DFT results

When the band of the O-H stretch of hydrogen-bonded OH bonded to Si (the lower in wavenumber of 2 such; one mode per cell) at the reacting site after the step Hf-O-H* + ZnEt2 → Hf-O-ZnEt* + C2H6 (earlier: HfCl4 binds at O-H and loses Cl as HCl, then H2O replaces the grafted group's Cl with OH, releasing HCl (three times)) on (101)-oriented alpha-cristobalite SiO2 with 4.9 Q3 Si-OH surface sites per nm² (1.6 nm² cell) is calculated with GGA-PBEsol (remark: not checked against measurements; another conformer than in r2SCAN+rVV10; the product may have lower forms; rough, from few k-points), the per-cell infrared absorption intensity summed over x and y in the surface plane is 2300 km/mol.